Formula, Space group, System, Method, Remark, Formation energy [eV/atom], experiment
Y4GePTe2, Cmmm, -, PET-MAD-S 1.6 (machine-learned potential), -, -1.5, -
AgIn3SbAsSe2, No. 25, 1/1 superlattice, AM05, doubtful: it includes the strain energy of another functional's geometry, -0.3, -
calcium lanthanum telluride CaLaTe2, No. 123, -, vdW-DF-cx, doubtful: it includes the strain energy of another functional's geometry, -1.6, -
lanthanum yttrium carbide LaYC4, No. 123, 1/1 superlattice, RPA@r2SCAN, doubtful: it includes the strain energy of another functional's geometry, -0.3, -
nickel palladium silicide NiPdSi, No. 129, -, LAK, doubtful: it includes the strain energy of another functional's geometry, -0.5, -
cubic sodium niobate, -, -, RPA@r2SCAN, -, -2.6, "NaNbO3 (orthorhombic, Pbcm): formation enthalpy -1287 kJ/mol (298 K)"
cerium gold germanide CeAuGe, No. 186, -, r2SCAN, doubtful: it includes the strain energy of another functional's geometry, -0.8, -
TiS2 (titanium disulfide), No. 194, -, r2SCAN+D3(BJ), -, -1.4, "TiS2 (α, P-3m1): formation enthalpy -97.3 kcal/mol (298 K)"
hafnium carbide Hf4C, No. 221, -, PBEsol, -, -0.3, -
Ca-Zn-Al compound Ca4Zn2Al, No. 166, -, TM, doubtful: it includes the strain energy of another functional's geometry, -0.1, -
Cs2AuCuTeSe, No. 12, 2/2 superlattice, PET-OMat-S+D3(BJ) (machine-learned potential), -, -0.6, -
niobium molybdenum arsenide NbMoAs2, No. 7, 2/2 superlattice, mBEEF, doubtful: it includes the strain energy of another functional's geometry, -0.5, -